DFT results

- single Ti atom adsorbed at an A-type, square-microfaceted step of Re(0001): DFT (PBEsol) (remark: the same calculation in r2SCAN+rVV10 missed its lab check on barriers) E_d on the upper terrace (hop mechanism) 0.130 eV, step-edge diffusion barrier (hopping along the step's foot) 0.367 eV, activation energy for hopping down over the step edge, starting at the upper edge 0.707 eV, additional step-edge barrier for hopping down, taken as descent saddle energy minus terrace saddle energy 0.741 eV, E_a for step descent by exchange (initial state at the upper step edge) 0.872 eV, ΔE_ES for the exchange mechanism, E_TS(descent) − E_TS(terrace) 0.906 eV
- lone Mg adatom on stepped Ag(111) at the B step (triangular microfacet): DFT (PBEsol) (remark: the same calculation in r2SCAN+rVV10 missed its lab check on barriers) E_d on the upper terrace (hop mechanism) 0.039 eV, step-edge diffusion barrier (hopping along the step's foot) 0.212 eV, activation energy for hopping down over the step edge, starting at the upper edge 0.345 eV, additional step-edge barrier for hopping down, taken as descent saddle energy minus terrace saddle energy 0.319 eV, E_a for step descent by exchange (initial state at the upper step edge) 0.156 eV, ΔE_ES for the exchange mechanism, E_TS(descent) − E_TS(terrace) 0.129 eV
- lone Nb adatom on stepped Al(111) at the B step (triangular microfacet): r2SCAN+rVV10 (remark: this method missed its lab check on barriers; the adatom is metastable, as it's lower once it enters or rearranges the surface; it may sink or react before it hops) E_d on the upper terrace (hop mechanism) 0.125 eV
- lone Sn adatom on stepped Hf(0001) at the B step (triangular microfacet): r2SCAN+rVV10 (remark: this method missed its lab check on barriers; the slab's magnetism may be an artefact) E_d on the upper terrace (hop mechanism) 0.209 eV, step-edge diffusion barrier (hopping along the step's foot) 0.390 eV, additional step-edge barrier for hopping down, taken as descent saddle energy minus terrace saddle energy 0.790 eV, ΔE_ES for the exchange mechanism, E_TS(descent) − E_TS(terrace) -0.046 eV
- lone Zr adatom at a step of Ni(100) whose edge runs along a close-packed row: r2SCAN+rVV10 (remark: this method missed its lab check on barriers; the adatom is metastable, as it's lower once it enters or rearranges the surface) E_d on the upper terrace (hop mechanism) 0.479 eV, step-edge diffusion barrier (hopping along the step's foot) 0.284 eV, activation energy for hopping down over the step edge, starting at the upper edge 1.305 eV, additional step-edge barrier for hopping down, taken as descent saddle energy minus terrace saddle energy 1.145 eV, E_a for step descent by exchange (initial state at the upper step edge) 0.553 eV, ΔE_ES for the exchange mechanism, E_TS(descent) − E_TS(terrace) 0.393 eV
- lone Sn adatom at a step of Au(100) whose edge runs along a close-packed row: DFT (PBEsol) (remark: the same calculation in r2SCAN+rVV10 missed its lab check on barriers) E_d on the upper terrace (hop mechanism) 0.763 eV, step-edge diffusion barrier (hopping along the step's foot) 0.409 eV, activation energy for hopping down over the step edge, starting at the upper edge 0.947 eV, additional step-edge barrier for hopping down, taken as descent saddle energy minus terrace saddle energy 0.180 eV, E_a for step descent by exchange (initial state at the upper step edge) 0.661 eV, ΔE_ES for the exchange mechanism, E_TS(descent) − E_TS(terrace) -0.106 eV
- single Sn atom adsorbed at an A-type, square-microfaceted step of Rh(111): r2SCAN+rVV10 (remark: this method missed its lab check on barriers; the slab's magnetism may be an artefact) E_d on the upper terrace (hop mechanism) 0.130 eV, step-edge diffusion barrier (hopping along the step's foot) 0.457 eV, activation energy for hopping down over the step edge, starting at the upper edge 0.453 eV, additional step-edge barrier for hopping down, taken as descent saddle energy minus terrace saddle energy 0.431 eV, E_a for step descent by exchange (initial state at the upper step edge) 0.712 eV, ΔE_ES for the exchange mechanism, E_TS(descent) − E_TS(terrace) 0.690 eV
- a single Ag adatom at an A step (with a square microfacet) of Pd(111): r2SCAN+rVV10 (remark: this method missed its lab check on barriers; the slab's magnetism may be an artefact) E_d on the upper terrace (hop mechanism) 0.091 eV, step-edge diffusion barrier (hopping along the step's foot) 0.295 eV, activation energy for hopping down over the step edge, starting at the upper edge 0.482 eV, additional step-edge barrier for hopping down, taken as descent saddle energy minus terrace saddle energy 0.439 eV, E_a for step descent by exchange (initial state at the upper step edge) 0.627 eV, ΔE_ES for the exchange mechanism, E_TS(descent) − E_TS(terrace) 0.584 eV